Computed values

At the harmonic transition-state theory on RPBE//rev-vdW-DF2 level, the reaction Mo(cyclo[CCHCHCHCHCH])* → Mo* + cyclo[CCHCHCHCHCH]* on Si-terminated tetragonal MoSi2(112) (remark: DFT didn't follow the whole path) shows a log10 of the forward rate constant in s⁻¹ (200 °C) of -4.3, a log10 of the forward rate constant in s⁻¹ (300 °C) of -1.2, a log10 of the forward rate constant in s⁻¹ (400 °C) of 1.1 and a log10 of the backward rate constant in s⁻¹ (300 °C, per site at unit coverages) of 5.4.